First-principles data

At the r²SCAN level, a thin film exposing the (0001) face of Co2 Fe3 (t$_{film}$ ≈ 8 Å, surface ∥ parent {111}_cubic, outermost Co → Ni) shows a work function of 4.4 eV.

According to GGA-PBEsol, the (100) surface of B19 TiPt (slab thickness = 11.6 Å) has a work function of 4.3 eV.

At the DFT-LDA level, the (110) surface of Mn1 Zn1 [Pm$\bar{3}$m] (slab thickness = 17.0 Å) (remark: not the ground state) shows a work function of 4.6 eV.

At the r²SCAN level, the (111) surface of fluorite-type nickel disilicide (slab thickness = 15.6 Å) shows a work function of 4.7 eV. Experimentally, NiSi2 (Fm-3m) has a work function of 5.03 eV.

At the GGA-PBE level, the (10$\bar{1}$0) surface of palladium ditelluride [P$\bar{3}$m1] (slab thickness = 14.1 Å) shows a work function of 4.8 eV.

At the GGA-PBE level, the (10$\bar{1}$0) surface of Pd1 Pt1 Si1 [P$\bar{6}$2m] (slab thickness = 11.2 Å) shows a work function of 4.8 eV.

At the r²SCAN level, the (010) surface of Cu1 Mg2 [Fddd] (slab thickness = 8.9 Å) shows a work function of 3.8 eV.

According to GGA-PBE, a (0001) film of Sb (about 15 Å thick, with Ge for the outermost Sb) has a work function of 4.5 eV.

At the rSCAN level, the (110) surface of Mo1 Si4 W1 [Cmme] (slab thickness = 3.9 Å) shows a work function of 5.0 eV.

According to GGA-PBE, a thin film exposing the (110) face of iron(III) antimonate (film thickness ~7 Å, plane indexed on the ordered lattice, Se replacing the outermost O atoms) has a work function of 4.9 eV.

According to GGA-PBEsol, the (110) surface of indium bismuthide [F$\bar{4}$3m] (slab thickness = 7.1 Å) has a work function of 4.2 eV.

According to PBE+D3(BJ), a freestanding sheet of 2H-WSSe [P6$_3$mc] (4L) (remark: doubtful) has a work function of 5.6 eV.